A15 GeV3 / TM / density of electronic states g(E) within roughly 0.2 eV on either side of the Fermi level: 1.491 states/eV per atom